Calculated properties

When a Zn atom (with a share of the trapped electrons; neighbours O at 1.99, 2.00 and 2.04 Å; nearest metal Zn at 2.35 Å; 2.98 Å from the defect) at an O vacancy holding one H (charge -1; as H on metal; the missing O was bonded to 1 In, 2 Ga and 1 Zn; nearest metals Ga at 1.9 Å, Ga at 2.2 Å, In at 2.3 Å, Ga at 2.9 Å and Zn at 3.0 Å) in amorphous InGaZnO4 with a low mass density of 4.75 g cm⁻³ is calculated with HSE06 ΔSCF on r2SCAN geometries (remark: not checked against measurements; a learned potential made the glass; metals trap two of the electrons, and in HSE06 such forms are almost never as stable as charge +1; without the cell's charged background, about 0.2 eV higher per unit of positive charge), the ΔBE(Zn 2p) relative to the Zn mean in the defect-free film is -0.26 eV.